Hf₂CoNiSi₂ (space group R3m), Ge_Si center (next to 3 Co and 1 Ni), 1 in 8 by MGGAC -> DOS near E_F (about ±0.4 eV) 0.558 states/eV per atom, spin polarization ratio near the Fermi energy -52.10 %, total magnetic moment per cell 3.848 Bohr magnetons, maximum local spin moment 1.124 Bohr magnetons
ScCo2In (space group P4/mmm) by hybrid DFT (HSE06) -> DOS near E_F (about ±0.4 eV) 0.238 states/eV per atom